At the DFT (PBEsol) level, CsBSe3(001) (P2_1/c) (11.8 Å film) shows a surface formation energy of 0.30 J/m². At the WC level, an isolated sheet of ordered FeSe0.5S0.5 (remark: doubtful) shows a work function Φ of 4.59 eV. At the DFT-LDA level, a sheet of SnBiSbTe4 (R3m) (2 layers) (remark: doubtful) shows an ionization potential (IP) of 5.03 eV. According to DFT (PBE), CdInAlO4 (Imma) has a theoretical maximum gap around the Fermi energy of 1.391 eV and a theoretical energy separation between the highest filled and lowest empty states of 1.391 eV.